We ran r2SCAN meta-GGA on InTaRu2 (Fm-3m) and found that its Pugh's ductility index (B/G) is 1.95, its longitudinal acoustic velocity is 5.58 km s⁻¹, its transverse acoustic velocity is 3.08 km s⁻¹, its vm is 3.43 km s⁻¹, its Debye temperature (ΘD) is 407 K and its κph,min is 1.0 W/(m K).
We ran r2SCAN meta-GGA on ordered Mg1.5Zn0.5Pd (P4/mmm) (remark: metallic, and in good metals electrons carry most of the heat) and found that its Pugh's ductility index (B/G) is 2.37, its longitudinal acoustic velocity is 4.65 km s⁻¹, its transverse acoustic velocity is 2.42 km s⁻¹, its vm is 2.70 km s⁻¹, its Debye temperature (ΘD) is 318 K and its κph,min is 0.82 W/(m K).
When ordered Ta2.5Nb0.5Pt (P-4m2) is calculated with r2SCAN meta-GGA (remark: metallic, and in good metals electrons carry most of the heat), the Pugh's ductility index (B/G) is 2.23, the longitudinal acoustic velocity is 4.75 km s⁻¹, the transverse acoustic velocity is 2.52 km s⁻¹, the vm is 2.81 km s⁻¹, the Debye temperature (ΘD) is 324 K and the κph,min is 0.82 W/(m K).
We ran r2SCAN meta-GGA on Ga2Sr5Sb (I4/mcm) (remark: metallic, and in good metals electrons carry most of the heat) and found that its Pugh's ductility index (B/G) is 1.53, its longitudinal acoustic velocity is 3.61 km s⁻¹, its transverse acoustic velocity is 2.14 km s⁻¹, its vm is 2.37 km s⁻¹, its Debye temperature (ΘD) is 215 K and its κph,min is 0.41 W/(m K).